Simulation summary

La3YN4 in Pm-3m by MACE-MPA-0 (machine-learned potential) (remark: doubtful: the cell and its end members may not have kept one structure) -> formation energy referenced to the Fm-3m phases of LaN and YN 55.69 meV/atom